Q: What does r²SCAN+rVV10 give for Nd2Al3Ge [Pmm2, No. 25]?
A: The density is 5.34 g/cm³, the energy above competing phases is 17 meV/atom and the states at Fermi level is 0.33 per eV per atom.

Q: What does DFT (r2SCAN) give for ordered Hf0.5Zr0.5O2 [P21, No. 4]?
A: The density is 8.20 g/cm³, the energy above competing phases is 19 meV/atom and the cohesive energy is 7.66 eV/atom.

Q: What does DFT (r2SCAN) give for NiZr2S4 [Cm, No. 8]?
A: The density is 4.53 g/cm³, the energy above competing phases is -3 meV/atom and the cohesive energy is 5.55 eV/atom.

Q: What does r²SCAN+rVV10 give for PbGe2I6 [R-3m]?
A: The density is 5.47 g/cm³, the energy above competing phases is 12 meV/atom and the cohesive energy is 2.65 eV/atom.

Q: What does DFT (r2SCAN) give for Ca2Ga2GeO7 melilite?
A: The density is 4.18 g/cm³, the energy above competing phases is 33 meV/atom and the cohesive energy is 5.28 eV/atom.

Q: What does HSEsol give for Cd16Zn16TeSe31 [Imm2, No. 44]?
A: The density is 5.59 g/cm³ and the energy above competing phases is 16 meV/atom.

Q: What does DFT (r2SCAN) give for Ga8O5(BO4)(BO3)3 [Cm, No. 8]?
A: The density is 4.34 g/cm³, the energy above competing phases is 35 meV/atom and the cohesive energy is 5.47 eV/atom.

Task: estimate the DFT (r2SCAN) result for Sc3O [P6322, No. 182].
Answer: density 3.53 g/cm³, energy above competing phases 33 meV/atom, cohesive energy 5.31 eV/atom and states at Fermi level 0.91 per eV per atom

Task: estimate the DFT (r2SCAN) result for Cr47C48P [P-62m, No. 189] (non-spin-polarized).
Answer: density 6.45 g/cm³, cohesive energy 5.42 eV/atom and states at Fermi level 0.321 per eV per atom

Task: estimate the r²SCAN+rVV10 result for PbAl2Ge2O8 [P-3, No. 147].
Answer: density 4.67 g/cm³, energy above competing phases 54 meV/atom and cohesive energy 5.52 eV/atom

Q: What does DFT (r2SCAN) give for Pb7GeO16 [Immm, No. 71]?
A: The density is 9.15 g/cm³, the energy above competing phases is 41 meV/atom, the cohesive energy is 3.91 eV/atom and the states at Fermi level is 0.04 per eV per atom.

Task: estimate the DFT (r2SCAN) result for Ca3MoO6 [R-3, No. 148].
Answer: density 3.76 g/cm³, energy above competing phases -1 meV/atom and cohesive energy 5.83 eV/atom

Q: What does DFT (r2SCAN) give for LaSnH [Cmcm, No. 63]?
A: The density is 6.73 g/cm³, the energy above competing phases is -47 meV/atom, the cohesive energy is 4.01 eV/atom and the states at Fermi level is 0.23 per eV per atom.

Q: What does DFT (r2SCAN) give for Y3Cu4Ge4 [Immm, No. 71]?
A: The density is 7.00 g/cm³, the energy above competing phases is -21 meV/atom, the cohesive energy is 4.64 eV/atom and the states at Fermi level is 0.19 per eV per atom.

Task: estimate the DFT (r2SCAN) result for SrCu7O12 [Im-3, No. 204].
Answer: density 6.29 g/cm³, energy above competing phases 58 meV/atom, cohesive energy 4.00 eV/atom and states at Fermi level 0.40 per eV per atom

Q: What does DFT (r2SCAN) give for CsTbSe4 [P4/nbm, No. 125]?
A: The density is 5.63 g/cm³ and the energy above competing phases is -1 meV/atom.

Q: What does DFT (r2SCAN) give for cubic perovskite KNbO3?
A: The density is 4.68 g/cm³, the energy above competing phases is 9 meV/atom and the cohesive energy is 5.93 eV/atom.
As measured, it has a density of 4.634 g/cm³ (cubic perovskite, calculated from crystal structure).

Q: What does DFT (r2SCAN) give for SrHf4Se8 [R-3m]?
A: The density is 6.57 g/cm³, the energy above competing phases is -7 meV/atom, the cohesive energy is 5.30 eV/atom and the states at Fermi level is 0.33 per eV per atom.

Q: What does r²SCAN+rVV10 give for InTaSe2 [P-6m2]?
A: The density is 8.07 g/cm³, the energy above competing phases is -17 meV/atom, the cohesive energy is 4.84 eV/atom and the states at Fermi level is 0.36 per eV per atom.

Task: estimate the DFT (r2SCAN) result for Mn3Al2B2 [Cmmm, No. 65].
Answer: density 5.22 g/cm³, energy above competing phases 33 meV/atom, cohesive energy 4.53 eV/atom and states at Fermi level 0.38 per eV per atom

Task: estimate the DFT (r2SCAN) result for V5Ge3B [P63/mcm, No. 193] (non-spin-polarized).
Answer: density 7.09 g/cm³, cohesive energy 5.08 eV/atom and states at Fermi level 0.631 per eV per atom

Task: estimate the r²SCAN+U result for CaSnF6 [R-3, No. 148].
Answer: density 3.31 g/cm³

Q: What does DFT (r2SCAN) give for Sr2HoSbO6 [Fm-3m, No. 225]?
A: The density is 6.51 g/cm³ and the energy above competing phases is 44 meV/atom.
Experimentally, Sr2HoSbO6 (tetragonal) has a density of 6.69 g/cm³.

Q: What does DFT (r2SCAN) give for Ba2Cu6As3 [P-62m, No. 189]?
A: The density is 6.25 g/cm³, the energy above competing phases is 45 meV/atom, the cohesive energy is 3.76 eV/atom and the states at Fermi level is 0.16 per eV per atom.

Q: What does DFT (r2SCAN) give for Hf5ZrC5 [Cm]?
A: The density is 11.45 g/cm³, the energy above competing phases is 2 meV/atom, the cohesive energy is 7.90 eV/atom and the states at Fermi level is 0.21 per eV per atom.

Q: What does DFT (r2SCAN) give for La2NiIr2 [Immm, No. 71]?
A: The density is 11.40 g/cm³, the energy above competing phases is 43 meV/atom, the cohesive energy is 5.97 eV/atom and the states at Fermi level is 0.43 per eV per atom.

Task: estimate the DFT (r2SCAN) result for CuSbTe [Pnma, No. 62].
Answer: density 6.09 g/cm³, energy above competing phases -8 meV/atom and cohesive energy 2.98 eV/atom

Q: What does hybrid DFT (HSE06) give for LaPa2O6 [Immm, No. 71]?
A: The density is 9.33 g/cm³ and the energy above competing phases is 43 meV/atom.

Task: estimate the DFT (r2SCAN) result for ordered Nb3Ga0.25Al0.75 [Pmmm, No. 47].
Answer: density 7.57 g/cm³, energy above competing phases 37 meV/atom, cohesive energy 5.90 eV/atom and states at Fermi level 1.44 per eV per atom

Task: estimate the r²SCAN+rVV10 result for Bi11In20RuSe48 [P1, No. 1].
Answer: density 6.19 g/cm³, energy above competing phases 126 meV/atom, cohesive energy 3.18 eV/atom and states at Fermi level 0.00 per eV per atom

Task: estimate the DFT (r2SCAN) result for Mg2AuGa [P21/m, No. 11].
Answer: density 7.06 g/cm³, energy above competing phases 6 meV/atom, cohesive energy 2.82 eV/atom and states at Fermi level 0.34 per eV per atom

Q: What does DFT (r2SCAN) give for VBe7Sn8Sb16 [P1, No. 1]?
A: The density is 5.44 g/cm³, the energy above competing phases is 44 meV/atom and the cohesive energy is 3.07 eV/atom.